DFT results

* ZrHf2Mg3N6 (space group C2/m, #12): PET-OMat-S (machine-learned potential) Hill-averaged shear modulus G_H 125.1 GPa, isotropic Young's modulus in the Voigt–Reuss–Hill (VRH) scheme 303.5 GPa, excess enthalpy over a mechanical mixture of R-3m MgHfN2 and R-3m MgZrN2 0.615 meV per atom, Poisson's ratio from the Hill-averaged bulk and shear moduli 0.213, aggregate compressional wave velocity V_P 6.848 km/s, polycrystalline transverse sound velocity 4.133 km/s
* TlNaKPO4 (space group I-4, #82): PBEsol+D3(BJ) (remark: doubtful: it includes the strain energy of another functional's geometry) excess enthalpy over a mechanical mixture of I-42m Na2TlPO4 and I-42m K2TlPO4 -3.307 meV per atom
* RhCu8 (space group I4/mmm), Li substituting for Cu (next to 10 Cu and 2 Rh), 1 in 24: r2SCAN+SOC electronic DOS in a window of about ±0.4 eV centered on the Fermi energy 0.427 states/eV per atom
* Ru7Nb6Ta(100) surface (space group C2/m, #12), 9.2 Å thick layer: HSE06 calculated band gap 0.00 eV
* S (space group P32, #145), Be on a lattice site (Be_S) (site 1 of 2), 1 out of 27: r2SCAN+D3(BJ)-ATM ΔE_sub -0.14 eV
* NiBa2B2O6 (space group C2/m, #12): SevenNet-l3i5 (machine-learned potential) Hill-averaged shear modulus G_H 33.73 GPa, isotropic Young's modulus in the Voigt–Reuss–Hill (VRH) scheme 87.21 GPa, Poisson's ratio from the Hill-averaged bulk and shear moduli 0.293, aggregate compressional wave velocity V_P 4.710 km/s, polycrystalline transverse sound velocity 2.550 km/s, Debye temperature from elastic constants 359.2 K
* In5Sr(11-20) surface (space group P6/mmm, #191), 10.3 Å thick layer: HISS work function 3.65 eV
* Sn3Pd2(0001) surface (space group P63/mmc, #194), 19.5 Å thick layer: r²SCAN E_surf 0.88 J m⁻²
* PtPd8CuFe (space group Cm, #8): LDA+SOC electronic DOS in a window of about ±0.4 eV centered on the Fermi energy 1.177 states/eV per atom, largest local magnetic moment (spin contribution) 3.184 μ_B, magnitude of the largest atomic orbital magnetic moment 0.060 μ_B
* GaPd2Sc(11-20) surface (space group P63/mmc, #194), 10.6 Å thick layer: HSE12s electronic DOS in a window of about ±0.2 eV centered on the Fermi energy 0.470 states/eV per atom
* Au5MgSr(100) surface (space group I-4m2, #119), 3.6 Å thick layer: r2SCAN+SOC work function 4.81 eV
* CuSiP2 (space group I-42d, #122): r2SCAN+D3(BJ) E_f -0.17 eV atom⁻¹